{"formula": "Ba2MnO3", "sg": "C2/c, #15", "case": "O_i×, 24-atom cell", "xc": "DFT-PBE", "remark": "not the ground state", "total spin moment m_s of the cell [μB]": 18, "largest local magnetic moment (spin contribution) [μB]": 3.661}
{"formula": "MnNiF4", "sg": "Cmmm, #65", "case": "V_Ni×, 24-atom cell", "xc": "WC", "total spin moment m_s of the cell [μB]": 12, "largest local magnetic moment (spin contribution) [μB]": 4.119}